First-principles data

rev-vdW-DF2 run on HCl adsorbed on Ni/Si-terminated NiSi(111) (remark: this method missed its lab check) finished: adsorption energy (negative if bound) = -0.28 eV
r²SCAN+rVV10 run on CH₂ on (1×1)-H/Ru(0001), H at fcc sites, non-dissociative adsorption, θ = 0.99 nm⁻² (remark: not checked against measurements; a bond of the surface opens) finished: adsorption energy (negative if bound) = -3.88 eV
rev-vdW-DF2//r²SCAN+rVV10 run on PEt3 adsorbed on hydroxylated α-Al2O3(0001), with 15.3 bridging OH per nm², non-dissociative adsorption, θ = 0.73 nm⁻² (remark: not checked against measurements) finished: adsorption energy (negative if bound) = -0.70 eV
rev-vdW-DF2 run on MoOI adsorbed on Mo(110) precovered with 10.7 O per nm², 1.12 nm² cell (remark: this method missed its lab check on clean surfaces; the layer rearranges into a higher form than its reference, and a lower one may exist; the layer has a lower arrangement that the search missed) finished: adsorption energy (negative if bound) = -4.83 eV, change in adsorption energy from the clean surface (positive if weaker) = 1.74 eV
r²SCAN+rVV10 run on NEt3 adsorbed on α-cristobalite SiO2(101) with 4.9 single silanols per nm², non-dissociative adsorption, θ = 0.61 nm⁻² (remark: this method missed its lab check) finished: adsorption energy (negative if bound) = -1.03 eV
HSE06-D3//r²SCAN+rVV10 run on NO adsorbed on the hydroxylated anatase TiO₂ (001) surface (4.7 terminal OH nm⁻²), non-dissociative adsorption, θ = 0.78 nm⁻² (remark: not checked against measurements; the real surface's reconstruction is left out) finished: adsorption energy (negative if bound) = -0.20 eV
HSE06-D3//r²SCAN+rVV10 run on MgCp2 adsorbed on Ge(100)-(2×1), with one H on each dimer atom, coverage 0.78 per nm², intact (remark: not checked against measurements) finished: adsorption energy (negative if bound) = -0.66 eV
r²SCAN+rVV10//rev-vdW-DF2 run on SiHCl3 adsorbed on Si-terminated TaSi2(10-12) (remark: the same calculation in rev-vdW-DF2 missed its lab check; some starts fell apart, so it may be short-lived) finished: adsorption energy (negative if bound) = -0.41 eV, formation energy (against HCl(g), SiH4(g) and H2(g)) = -2.95 eV
HSE06-D3//r²SCAN+rVV10 run on InCl₃ on wurtzite-type ZnO(101̄0) bearing 3.0 singly coordinated OH, 3.0 bridging OH and 3.0 molecular H₂O per nm², non-dissociative adsorption, θ = 0.75 nm⁻² (remark: not checked against measurements; counts from the monomer, though the vapour can be largely dimers; a bond of the surface opens) finished: adsorption energy (negative if bound) = -2.26 eV
rev-vdW-DF2 run on adsorbed W(CH₃)₆ on W(110) (remark: this method missed its lab check) finished: adsorption energy (negative if bound) = -0.84 eV, formation energy (against W(s), CH4(g) and H2(g)) = 6.40 eV
RPBE-D3//r²SCAN+rVV10 run on AlCl3 adsorbed on 4H-SiC(0001), with one OH on each top Si atom, coverage 1.02 per nm², intact (remark: not checked against measurements; an idealized termination; counts from the monomer, though the vapour can be largely dimers) finished: adsorption energy (negative if bound) = -1.25 eV
optB88-vdW//rev-vdW-DF2 run on H₂ adsorbed on aluminum-terminated RuAl(100) after deposition of 7.4 at./nm² of aluminum, slab area 1.07 × 10⁻¹⁴ cm² per cell (remark: the same calculation in rev-vdW-DF2 missed its lab check on clean surfaces; a stray imaginary mode, so a lower structure may lie near) finished: adsorption energy (negative if bound) = -0.10 eV, change in adsorption energy from the clean surface (positive if weaker) = -0.04 eV
rev-vdW-DF2 run on adsorbed AlHF₂ on Al/Ni-terminated NiAl(110) (remark: this method missed its lab check) finished: adsorption energy (negative if bound) = -1.90 eV, formation energy (against Al(s), HF(g) and H2(g)) = -4.11 eV
RPBE-D3//r²SCAN+rVV10 run on NH₃ adsorbed on GaN(0001) with OH on 3/4 of the top Ga atoms and H₂O on the remaining 1/4, non-dissociative adsorption, θ = 0.95 nm⁻² (remark: not checked against measurements; the slab has an unscreened polarization field; the surface is metastable, as it has a lower form; at best metastable, as a reacted form is lower in r2SCAN+rVV10) finished: adsorption energy (negative if bound) = -0.56 eV
ωB97M-V//r²SCAN+rVV10 run on atomic N adsorbed on aminated monoclinic HfO2(001), with 3.8 bridging NH2 and 3.8 bridging OH per nm², coverage of 0.95 × 10¹⁴ cm⁻² (remark: not checked against measurements; the surface is metastable, as it has a lower form; at best metastable, as a reacted form is lower in r2SCAN+rVV10; a bond of the surface opens) finished: adsorption energy (negative if bound) = -1.43 eV, adsorption energy (against half a free N2 molecule) = 3.58 eV
HSE06-D3//r²SCAN+rVV10 run on OH adsorbed on Si(111)-(1×1)-Cl with monolayer Cl termination of the top Si atoms, non-dissociative adsorption, θ = 0.87 nm⁻² (remark: not checked against measurements) finished: adsorption energy (negative if bound) = -1.75 eV